DFT results

PBE+D3(BJ) run on InGaSeTe (space group P3m1), Ge substituting for Ga (next to 1 In and 3 Te), 1 in 8 (remark: doubtful: the moment doesn't fit the electron count, so bands are partly filled on this k-mesh) finished: net magnetic moment of the simulation cell (spin only) = 0.556 μ_B, maximum local spin moment = 0.054 μ_B